{"compound": "NO on CsCl-type RuSi(110) with mixed Ru/Si termination", "system": "periodic surface cell of 0.97 square nanometres", "method": "RPBE//rev-vdW-DF2", "remark": "not checked against measurements", "mean adsorption energy per adsorbate at 12.3 per nm² (negative values mean binding) [eV]": -0.64}
{"compound": "lithium- and scandium-codoped wurtzite ZnO, with 8.33% and 8.33% of cation sites occupied, respectively", "system": "fully relaxed, single Zn40Li4Sc4O48 SQS, single domain", "method": "r²SCAN", "remark": "the same calculation in r2SCAN+rVV10 missed its lab check", "piezoelectric strain constant d33 [pm/V]": 17.8, "piezoelectric strain constant d31 [pm/V]": -7.8, "piezoelectric strain constant d15 [pm/V]": -11.4, "piezoelectric strain coefficient d33,f of a laterally clamped film, along c [pm/V]": 8.19}
{"compound": "aqueous conversion of [Zr(CO3)(OH)2(H2O)3] (pentagonal bipyramidal, singlet, ligand bound by 2 O) to [Zr(HCO3)(OH)3(H2O)2] (octahedral, singlet, ligand bound by 1 O, protonated at O)", "system": "balanced by liquid water; ligand, in any protonation state: carbonate", "method": "PBE0-D3(BJ)/SMD//B3LYP-D4 with no outer waters", "remark": "not checked against measurements", "standard Gibbs energy change at 25 °C [kJ/mol]": -0.8}
{"compound": "free pair of neutral technetium and tellurium atoms", "system": "lowest state found, impact parameter b = 0, vs. E_cm", "method": "scalar-relativistic Hartree-Fock", "remark": "not checked against measurements", "distance of closest approach at 1000 eV [Å]": 0.711, "distance of closest approach at 3000 eV [Å]": 0.511}
{"compound": "amorphous InGaZnO4 (cooled at 270 K/ps)", "system": "O atom (neighbours Ga at 1.87 Å (which has 4 O), Zn at 1.98 Å (4 O), Zn at 2.07 Å (4 O), In at 2.20 Å (6 O)), defect-free, quenched sample 1, 1 eV broadening, energy scale calibrated to ZnO's measured peak", "method": "r2SCAN with half a core hole", "remark": "not checked against measurements; a learned potential made the glass", "absorption cross-section at the only O K-edge peak [Mb]": 1.34}
{"compound": "Cl-terminated Si(100)-(2×1) (one Cl per dimer atom)", "system": "etch step (*Si)2(*SiCl)SiCl → the surface without it + SiCl2(g) (SiCl2 leaving, with its neighbour's Cl; biaxially strained by -2%), lateral cell size: 1.14 nm²", "method": "transition-state theory on RPBE//r2SCAN+rVV10", "remark": "r2SCAN+rVV10 missed its lab check on barriers; for the first to leave a perfect terrace; the products lie above the transition state", "log10 rate constant for passage through the transition state (s⁻¹, T = 25 °C)": -46.7, "log10 rate constant for passage through the transition state (s⁻¹, T = 250 °C)": -20.0, "log10 rate constant for passage through the transition state (s⁻¹, T = 600 °C)": -5.7}
{"compound": "wurtzite zinc oxide", "space_group": "P63mc", "system": "Au-on-Zn substitution (Au(Zn)), net charge -1, off-centre Au in the optimised geometry", "method": "HSE", "interatomic distance between Au and the closest of the oxygen atoms neighboring it or its unrelaxed position [Å]": 2.05, "Au–O stretching force constant for the nearest O among the neighbors of Au and of its initial site [eV/Å²]": 11.4, "2nd shortest Au–O distance, counting neighbors of Au and of its unrelaxed position [Å]": 2.07, "k_stretch(Au–O) for the 2nd nearest O neighbouring Au or its starting site [eV/Å²]": 10.4, "interatomic distance between Au and the closest of the zinc atoms neighboring it or its unrelaxed position [Å]": 2.59, "Au–Zn stretching force constant for the nearest Zn among the neighbors of Au and of its initial site [eV/Å²]": 4.2}
{"compound": "first intermediate in the aqueous cleavage of the Si-O bond of Si(OH)3-OSiH3 (a cluster model of SiO2) by HF with H3O⁺", "system": "3 further explicit waters, etchant at 1 mol/L, its parts already together, associative path; at this point: adduct", "method": "ωB97M-V/SMD//B3LYP-D4", "Si(central)–O(leaving) Wiberg index": 0.52, "central Si atomic charge (IAO) [e]": 1.92, "leaving-oxygen IAO charge [e]": -0.99, "Wiberg bond order of the new Si–F bond": 0.49}